DFT results

GeSb2S2Te2 (R3m), sheet, 1 layer; rev-vdW-DF2 (remark: doubtful); electron effective mass m* 0.14 m₀
D024 TiPd3 (P6_3/mmc), (0001) slab, 11.3 Å film; PBE (remark: doubtful); N(E) within ~0.2 eV of E_F 0.307 states/eV per atom
monoclinic Ag10SbPS8 (Cm), Cu_i^{×}, 40-atom cell, from the pure elements; r2SCAN+D3(BJ)-ATM (remark: doubtful: it includes the strain energy of another functional's geometry); formation energy 1.0 eV
monoclinic Ru3RhCo2Al6 (P2/m); PBEsol; shortest interatomic contact 2.478 Å